* BaAl2TiO6 [I-42m]: DFT (PBEsol) formation enthalpy -2.79 eV/atom
* Mo2AsP [Pmm2]: r2SCAN meta-GGA DOS within ~0.4 eV of EF 0.423 states/eV per atom
* Ta2MoSi2 [P4/mbm]: r2SCAN meta-GGA elastic tensor component C33 316.8 GPa, elastic tensor component C44 163.3 GPa, Poisson's ratio (Voigt–Reuss–Hill average) 0.258, vL (polycrystal) 6.032 km s⁻¹, isotropic aggregate VS 3.443 km s⁻¹, elastic Debye temperature θD 460.1 K
* Al2PSb [Pmc21]: CAM-B3LYP calculated energy band gap 4.15 eV